Simulation summary

* O vacancy in amorphous In–Ga–Zn–O with a cation ratio In:Ga:Zn of 4:2:3, 168-atom sample no. 4: r2SCAN meta-GGA (remark: a learned potential made the glass; not checked against measurements) effective long-range hopping barrier with the deepest site as energy zero, charge +2 1.29 eV
* an O vacancy in amorphous In-Ga-Zn oxide (In:Ga:Zn = 2:3:1), 174-atom sample no. 1: r2SCAN meta-GGA (remark: a learned potential made the glass; not checked against measurements) effective long-range hopping barrier with the deepest site as energy zero, charge +2 1.75 eV
* interstitial H in amorphous In-Ga oxide (In:Ga = 3:1), 180-atom sample no. 7: HSE06 hybrid DFT (remark: a learned potential made the glass; the activation energy is too high, to judge by measurements) effective long-range hopping barrier with the deepest site as energy zero, charge +1 1.27 eV
* O vacancy in amorphous In–Ga–Zn–O with a cation ratio In:Ga:Zn of 3:1:1, 168-atom sample no. 2: HISS (remark: a learned potential made the glass; not checked against measurements) effective long-range hopping barrier with the deepest site as energy zero, charge +2 1.69 eV
* H at an interstitial site in low-density amorphous InGaZnO4, ρ = 5.24 g cm⁻³, 168-atom sample no. 3: HSE06 (relaxed in HSE06) (remark: a learned potential made the glass; the activation energy is too high, to judge by measurements) effective long-range hopping barrier with the deepest site as energy zero, charge +1 1.27 eV
* interstitial H in amorphous Ga-Zn oxide (Ga:Zn = 1:5), 150-atom sample no. 3: HSE06 hybrid DFT (remark: a learned potential made the glass; the activation energy is too high, to judge by measurements) effective long-range hopping barrier with the deepest site as energy zero, charge +1 1.01 eV
* H_i defect in amorphous Ga-Zn oxide, cation ratio Ga:Zn = 1:2, 156-atom sample no. 3: HSE06 hybrid DFT (remark: a learned potential made the glass; the activation energy is too high, to judge by measurements) effective long-range hopping barrier with the deepest site as energy zero, charge +1 1.56 eV
* interstitial H in amorphous In-Ga-Zn oxide (In:Ga:Zn = 3:2:1), 174-atom sample no. 1: r2SCAN meta-GGA (remark: a learned potential made the glass; the activation energy is too high, to judge by measurements) effective long-range hopping barrier with the deepest site as energy zero, charge +1 1.31 eV
* hydrogen interstitial defect in amorphous In-Ga-Zn oxide of metal composition In:Ga:Zn = 4:1:1, 174-atom sample no. 3: HSE06 hybrid DFT (remark: a learned potential made the glass; the activation energy is too high, to judge by measurements) effective long-range hopping barrier with the deepest site as energy zero, charge +1 1.34 eV
* hydrogen interstitial defect in amorphous In-Ga-Zn oxide of metal composition In:Ga:Zn = 2:2:1, 168-atom sample no. 5: HISS (remark: a learned potential made the glass; the activation energy is too high, to judge by measurements) effective long-range hopping barrier with the deepest site as energy zero, charge +1 1.54 eV
* an O vacancy in amorphous In-Zn oxide (In:Zn = 1:2), 156-atom sample no. 2: HISS (remark: a learned potential made the glass; not checked against measurements; corrected for the glass's own relaxation) effective long-range hopping barrier with the deepest site as energy zero, charge +2 1.18 eV
* H_i defect in amorphous In-Zn oxide, cation ratio In:Zn = 1:5, mean over samples: DD-PBE0 (remark: a learned potential made the glass; the activation energy is too high, to judge by measurements) effective long-range hopping barrier with the deepest site as energy zero, charge +1 1.22 eV
* V_O in amorphous In-Ga-O (In:Ga = 1:1 at. ratio), 180-atom sample no. 2: HISS (remark: a learned potential made the glass; not checked against measurements; corrected for the glass's own relaxation) effective long-range hopping barrier with the deepest site as energy zero, charge +2 1.41 eV
* interstitial H in amorphous In-Ga-Zn oxide (In:Ga:Zn = 1:2:1), 171-atom sample no. 5: r2SCAN meta-GGA (remark: a learned potential made the glass; the activation energy is too high, to judge by measurements) effective long-range hopping barrier with the deepest site as energy zero, charge +1 1.12 eV
* H_i defect in amorphous In-Ga oxide, cation ratio In:Ga = 1:5, 180-atom sample no. 3: HSE06 (relaxed in HSE06) (remark: a learned potential made the glass; the activation energy is too high, to judge by measurements) effective long-range hopping barrier with the deepest site as energy zero, charge +1 1.76 eV
* O vacancy in amorphous In–Ga–Zn–O with a cation ratio In:Ga:Zn of 10:1:1, 177-atom sample no. 3: r2SCAN meta-GGA (remark: a learned potential made the glass; not checked against measurements; corrected for the glass's own relaxation) effective long-range hopping barrier with the deepest site as energy zero, charge +2 1.29 eV
* O vacancy in amorphous In–Ga–Zn–O with a cation ratio In:Ga:Zn of 1:1:4, 156-atom sample no. 3: HISS (remark: a learned potential made the glass; not checked against measurements; the highest saddle's energy is only estimated) effective long-range hopping barrier with the deepest site as energy zero, charge +2 1.71 eV
* H_i defect in amorphous Ga-Zn oxide, cation ratio Ga:Zn = 1:1, 162-atom sample no. 1: HSE06 (relaxed in HSE06) (remark: a learned potential made the glass; the activation energy is too high, to judge by measurements) effective long-range hopping barrier with the deepest site as energy zero, charge +1 1.32 eV
* hydrogen interstitial defect in amorphous In-Ga-Zn oxide of metal composition In:Ga:Zn = 1:3:6, 154-atom sample no. 5: r2SCAN meta-GGA (remark: a learned potential made the glass; the activation energy is too high, to judge by measurements) effective long-range hopping barrier with the deepest site as energy zero, charge +1 1.22 eV